Computed values

## W3Hf5Si6Ge2 (Pmm2), +2.4% uniaxial deformation along [010]
DFT-PBEsol results
first-shell Ge bond distance (max.): 3.165 Å
mean transverse normal strain: -1.101 %

## SiGe (Pmm2)
DFT-PBE results
first-shell Ge bond distance (max.): 2.478 Å

## IrPtGeSi (Pm), under biaxial strain of -0.5% in the (010) plane
DFT-PBE results
first-shell Ge bond distance (max.): 2.944 Å
strain component in the direction normal to (010): 0.498 %

## PdNiGeSi (Pm), +2.4% uniaxial deformation along [100]
DFT-PBEsol results
first-shell Ge bond distance (max.): 2.793 Å
mean transverse normal strain: -1.180 %

## ZrGe3O8 (C222)
DFT-PBE results
first-shell Ge bond distance (max.): 2.006 Å

## HfSn2GeO8 (Pmmm), under biaxial strain of +1.6% in the (100) plane
DFT-PBEsol results
first-shell Ge bond distance (max.): 1.987 Å
strain component in the direction normal to (100): -1.007 %

## ordered Si3.5Ge1.5C2 (Imm2), under biaxial strain of -3% in the (001) plane
DFT-PBEsol results
first-shell Ge bond distance (max.): 2.335 Å
strain component in the direction normal to (001): 2.300 %

## NbNiGe2Si2 (C2), at a pressure of 20 GPa
DFT-PBEsol results
first-shell Ge bond distance (max.): 2.649 Å
ΔV/V: -10.91 %

## ordered Sn0.1Si0.4Ge0.5 (Cm), under biaxial strain of +1.2% in the (010) plane
DFT-PBE results
first-shell Ge bond distance (max.): 2.680 Å
strain component in the direction normal to (010): -0.499 %

## GeHf2O6 (C222), under biaxial strain of +2% in the (100) plane
DFT-PBE results
first-shell Ge bond distance (max.): 1.776 Å
strain component in the direction normal to (100): -2.762 %

## ordered Sn0.5Ge0.5Se2 (P2/m), +1% uniaxial deformation along [001]
PBE+D3(BJ) results
first-shell Ge bond distance (max.): 2.617 Å
mean transverse normal strain: -0.376 %

## Ge6SSe2Te3 (C2), +0.5% biaxial strain in the (001) plane
DFT-PBE results
first-shell Ge bond distance (max.): 3.144 Å
strain component in the direction normal to (001): -0.349 %